compound & symmetry & system & functional & remark & result \\
\hline
NiPd7B4 & Cm, #8 & -2.4% uniaxial strain along [001] & PET-MAD-S 1.6 (machine-learned potential) & - & energy relative to the unstrained cell 4.251 meV/atom; uniaxial stress, positive in tension -4.485 GPa \\
W3TaB4 & Amm2, #38 & +2% biaxial strain in the (100) plane & PET-MAD-S 1.6 (machine-learned potential) & - & energy relative to the unstrained cell 12.57 meV/atom; mean in-plane stress, positive in tension 9.424 GPa \\
ZrTiGe2O8 & I-4, #82 & +2.4% biaxial strain in the (001) plane, other dimensions held & SevenNet-0 (machine-learned potential) & - & energy relative to the unstrained cell 19.84 meV/atom; mean in-plane stress, positive in tension 12.11 GPa \\
KLaSn2O6 & P4/mmm, #123 & +1.2% uniaxial strain along [100] & vdW-DF-cx & - & energy relative to the unstrained cell 1.558 meV/atom; uniaxial stress, positive in tension 2.925 GPa \\
Mg6SnSiNF & F-43m, #216 & -1.6% uniaxial strain along [111] & LDA+SOC & - & energy relative to the unstrained cell 1.449 meV/atom; uniaxial stress, positive in tension -1.868 GPa \\
AgAuZnSiS4 & I-4, #82 & +2% biaxial strain in the (001) plane & GGA-PBEsol & - & energy relative to the unstrained cell 3.078 meV/atom; mean in-plane stress, positive in tension 1.249 GPa \\
CrS & P63/mmc & +1.2% biaxial strain in the (0001) plane & GGA-PBEsol & - & energy relative to the unstrained cell 1.777 meV/atom; mean in-plane stress, positive in tension 1.915 GPa \\
ZrO2 & P42/nmc & +0.75% shear strain between [001] and [110] & MS1 & - & energy relative to the unstrained cell 0.047 meV/atom; shear stress 0.133 GPa \\
Sc3C2Ge & P63/mmc, #194 & -0.75% biaxial strain in the (11-20) plane & MACE-MPA-0 (machine-learned potential) & - & energy relative to the unstrained cell 1.228 meV/atom; mean in-plane stress, positive in tension -1.722 GPa \\
Ba5AuZn4 & P4/mmm & +1.5% uniaxial strain along [100] & GGA-PBEsol & doubtful & energy relative to the unstrained cell 0.816 meV/atom \\
Ge2Bi2S5 & P-3m1, #164 & +2.4% biaxial strain in the (0001) plane & LDA & - & energy relative to the unstrained cell 8.414 meV/atom; mean in-plane stress, positive in tension 2.582 GPa; median energy of the optical transitions 2.573 eV \\
RuAl2 & I4/mmm, #139 & +1.5% biaxial strain in the (100) plane, other dimensions held & AM05 & - & energy relative to the unstrained cell 7.662 meV/atom; mean in-plane stress, positive in tension 5.843 GPa \\